DFT results

Q: What does DFT-LDA give for tetragonal V₃CrMoAl (I4/mmm) (remark: doubtful: it includes the strain energy of another functional's geometry)?
A: The energy of mixing ΔE_mix (reference states: V₃Cr₂Al and V₃Mo₂Al, both in space group P4/mmm) is 15.73 meV/atom.